Calculated properties

## trigonal SnHfS2Se2 in P-3m1, -1.5% biaxial strain in the (0001) plane, other dimensions held
LDA results
elastic strain energy: 5.331 meV atom⁻¹
mean in-plane stress σ∥ (positive = tensile): -2.580 GPa

## tetragonal AlGa2P2As in I-4m2, -0.75% biaxial strain in the (001) plane
PET-OMAD-S (machine-learned potential) results
elastic strain energy: 0.842 meV atom⁻¹
mean in-plane stress σ∥ (positive = tensile): -0.863 GPa

## tetragonal V2LuYSe8 in I-4, +0.75% biaxial strain in the (001) plane
PBEsol results
elastic strain energy: 0.776 meV atom⁻¹
mean in-plane stress σ∥ (positive = tensile): 0.694 GPa

## tetragonal Ga3InP2Sb2 in P-4m2, -1% biaxial strain in the (001) plane
r²SCAN results
elastic strain energy: 1.688 meV atom⁻¹
mean in-plane stress σ∥ (positive = tensile): -1.064 GPa

## CaF2-type iron disilicide, -1% biaxial strain in the (111) plane
MACE-MPA-0 (machine-learned potential) results
elastic strain energy: 1.579 meV atom⁻¹
mean in-plane stress σ∥ (positive = tensile): -1.891 GPa

## rhombohedral silver(I) nitrate in R-3c, +4.5% shear strain between [0001] and [11-20]
mBEEF results
elastic strain energy: 0.453 meV atom⁻¹
shear stress: 0.365 GPa

## rhombohedral perovskite lanthanum aluminum oxide, -0.8% uniaxial strain along [0001]
MS1 results
elastic strain energy: 0.900 meV atom⁻¹
uniaxial tensile stress (negative in compression): -3.033 GPa

## trigonal Mg2Ag2Sr3P4 in P-3m1, -1% biaxial strain in the (10-10) plane
PBEsol results
elastic strain energy: 1.755 meV atom⁻¹
mean in-plane stress σ∥ (positive = tensile): -1.260 GPa

## wurtzite-kesterite silver zinc tin sulfide, +0.75% biaxial strain in the (001) plane
r²SCAN results
elastic strain energy: 0.660 meV atom⁻¹
mean in-plane stress σ∥ (positive = tensile): 0.613 GPa

## rhombohedral Ga2Zn2O5 in R3m, +1.5% biaxial strain in the (10-10) plane
PBEsol results
elastic strain energy: 3.365 meV atom⁻¹
mean in-plane stress σ∥ (positive = tensile): 3.286 GPa

## NiAs-type MgSe in P63/mmc, +1% biaxial strain in the (0001) plane
vdW-DF-C09 results
elastic strain energy: 1.799 meV atom⁻¹
mean in-plane stress σ∥ (positive = tensile): 1.368 GPa

## rhombohedral ordered Mg0.4Zn0.6S in R3m, +1.12% shear strain between [1-100] and [11-20]
r²SCAN results
elastic strain energy: 0.231 meV atom⁻¹
shear stress: 0.319 GPa

## tetragonal SnCd3Se4 in I-42m, +2% uniaxial strain along [100]
r²SCAN results
elastic strain energy: 0.655 meV atom⁻¹
uniaxial tensile stress (negative in compression): 0.352 GPa

## wurtzite silicon carbide, +2.4% uniaxial strain along [1-100]
PBEsol results
elastic strain energy: 8.470 meV atom⁻¹
uniaxial tensile stress (negative in compression): 11.10 GPa

## trigonal TiLi2N2 in P-3m1, +2.4% uniaxial strain along [1-100], other dimensions held
LDA+U results
elastic strain energy: 5.878 meV atom⁻¹
uniaxial tensile stress (negative in compression): 9.091 GPa

## Al3PAs2 in P3m1, +2% uniaxial strain along [1-100]
GFN1-xTB (tight binding) results
elastic strain energy: 2.285 meV atom⁻¹
uniaxial tensile stress (negative in compression): 1.715 GPa